{"compound": "trigonal SnSi2Ge3", "space_group": "P3m1", "method": "DFT (PBEsol)", "average volume per atom [A^3/atom]": 23.7}
{"compound": "orthorhombic AuInSnO4", "space_group": "Pmc21", "method": "DFT (PBE)", "average volume per atom [A^3/atom]": 13.8}
{"compound": "orthorhombic CoNi3Si8", "space_group": "Cmmm", "system": "uniaxial [001] strain of +1%", "method": "DFT (PBE)", "average volume per atom [A^3/atom]": 13.2}
{"compound": "trigonal MoSiC2", "space_group": "P3m1", "system": "8 GPa", "method": "r2SCAN meta-GGA", "average volume per atom [A^3/atom]": 11.2}